Simulation summary

Task: estimate the rev-vdW-DF2 result for the band of the Si-O stretch of OH bonded to Si (mixed with the motion of the slab's own bonds; the higher in wavenumber of 2 such; 2 modes per cell) at the reacting site after the step O-H* + Hf(NEtMe)4 → O-Hf(NEtMe)3* + HNEtMe on a-SiO₂ surface at a coverage of 4.1 OH/nm² (lateral cell size 1.5 nm²) (remark: such values missed their lab check in r2SCAN+rVV10; one small patch, and a learned potential made the glass; the product may have lower forms).
Answer: harmonic freq. (intensity-weighted avg.) 952 1/cm

Task: estimate the rev-vdW-DF2 result for the band of the antisymmetric Hf-Cl stretch of Cl bonded to Hf (one mode per cell) at the reacting site after the step O-H* + HfCl4 → O-HfCl3* + HCl on Si(100)-(2×1), with one OH and one H on each dimer, and every OH on the same side of the row (1.2 nm² cell) (remark: the product may have lower forms; less sure, as it couples to atoms that were held).
Answer: band position (harmonic approximation) 358 1/cm